Computed values

1. Li4P2S6 (P-3m1): r²SCAN distance between the nearest phosphorus and sulfur atoms 2.03 Å, distance between the nearest lithium and sulfur atoms 2.59 Å